DFT results

| Crystal | Space group | Case | Method | Remark | Result |
|---|---|---|---|---|---|
| V2CoIrSi2 | P-4m2 | -2% uniaxial strain along [110] | PBEsol | - | energy difference ΔE with respect to the unstrained lattice 3.796 meV atom⁻¹; applied uniaxial stress (σ > 0 for tension) -4.257 GPa |
| LiFeO2 (lithium iron(III) oxide) | I41/amd, #141 | - | r2SCAN | - | magnetization M 1.22 μB/atom |
| Cu7Au intermetallic | P-6m2, #187 | - | r2SCAN | - | enthalpy of formation 0.01 eV atom⁻¹ |
| L12 Fe3Pt | Pm-3m, #221 | +1% biaxial strain in the (111) plane, other dimensions held | r2SCAN | doubtful | energy difference ΔE with respect to the unstrained lattice 2.424 meV atom⁻¹ |
| scheelite-type LuVO4 | I41/a | +1.6% biaxial strain in the (001) plane, other dimensions held | r2SCAN | doubtful | hole effective mass (harmonic mean over directions) 2.252 m0 |
| ZnSnN2 | Pna21 | on the lattice of ZnGeN2 | HSE06@PBE | - | theoretical min. direct gap 1.942 eV |
| Fe2Ni7 intermetallic | P-62m, #189 | -2.4% biaxial strain in the (10-10) plane | r2SCAN | - | cell volume per atom 10.5 Å^3/atom |
| Ba4BiPSe | I4mm, #107 | - | PBEsol | - | conduction-band effective mass 0.09 m0 |